Computed values

At the r2SCAN meta-GGA level, a neutral Zn-on-Sn antisite in stannite Cu2ZnSnS4 (vs. pure elements, 32 atoms/cell) (remark: doubtful: it includes the strain energy of another functional's geometry) shows a defect formation energy of 0.01 eV. At the GGA-PBE level, a neutral missing Ge atom in Si2GeSn (R3m) (vs. pure elements, 28 atoms/cell) shows a defect formation energy of 1.02 eV. According to GGA-PBEsol, a neutral In vacancy (next to 10 In and 2 Sn) in In5Sn (R32) (under +2% of biaxial strain in the (0001) plane, 24-atom cell, Sn-rich) (remark: doubtful) has a defect formation energy of 0.56 eV. At the PET-OMAD-S (machine-learned potential) level, a neutral missing In atom (4-fold site) in CuIn5Se8 (F-43m) (vs. pure elements, 28 atoms/cell) shows a defect formation energy of 2.89 eV. According to r2SCAN+rVV10, a neutral Pt-on-Si antisite in Pt2Pd2GeSi (Pmmm) (vs. pure elements, 24 atoms/cell) (remark: doubtful: it includes the strain energy of another functional's geometry) has a defect formation energy of 3.21 eV. According to PET-MAD-S 1.6 (machine-learned potential), a neutral missing Cu atom (site 1 of 6) in Cu6SeS5 (P3m1) (vs. pure elements, 36 atoms/cell) has a defect formation energy of 1.04 eV. According to GGA-PBEsol, a neutral missing Zn atom in Mg2CdZnO4 (Pmm2) (vs. pure elements, 32 atoms/cell) (remark: doubtful) has a defect formation energy of 4.00 eV. At the optB88-vdW level, a neutral missing Ti atom (site 2 of 2) in Hf2Ti3CN4 (R-3m) (vs. pure elements, 40 atoms/cell) (remark: doubtful: it includes the strain energy of another functional's geometry) shows a defect formation energy of 3.73 eV. At the r2SCAN meta-GGA level, a neutral missing C atom in Zr2CS MAX phase (vs. pure elements, 32 atoms/cell) shows a defect formation energy of 3.47 eV. At the PBEsol+D3(BJ) level, a neutral Sn vacancy in SrSnO3 (Imma) (30-atom cell, from the pure elements) (remark: doubtful: it includes the strain energy of another functional's geometry) shows a defect formation energy of 11.37 eV. According to MACE-MPA-0 (machine-learned potential), a neutral Sc-on-In antisite in Sc2InN3 (Immm) (+2.4% equibiaxial strain in (001) ∥ cubic {110}, supercell size: 30 atoms, pure elemental reservoirs) has a defect formation energy of -4.62 eV. According to PET-OMat-S+D3(BJ) (machine-learned potential), a neutral Zn interstitial in Mg3ZnS4 (Pm-3m) (vs. pure elements, 32 atoms/cell) has a defect formation energy of 2.38 eV.